Computed values

| Crystal | Symmetry | Case | Method | Remark | Highest Γ-point phonon frequency [cm-1] |
|---|---|---|---|---|---|
| In2PSb | P-4m2 | on the lattice of In2PAs | r²SCAN | without LO-TO splitting | 330 |
| KSnP | P63mc | - | PET-OMAD-S+D3(BJ) (machine-learned potential) | without LO-TO splitting | 314 |
| PbAl2TiO6 | R32, no. 155 | - | MACE-MPA-0 (machine-learned potential) | without LO-TO splitting | 769 |
| NiAs-type ZrTe | - | - | r²SCAN | without LO-TO splitting | 190 |